DFT results

Calculations on Cl2Mg3Te2 in I2_13, no. 199 with PBEsol+D3 yield a VRH shear modulus G of 10.93 GPa, a VRH Young's modulus of 30.04 GPa, a single-crystal elastic constant C11 of 48.49 GPa, a single-crystal elastic constant C12 of 35.51 GPa and a single-crystal elastic constant C44 of 15.50 GPa.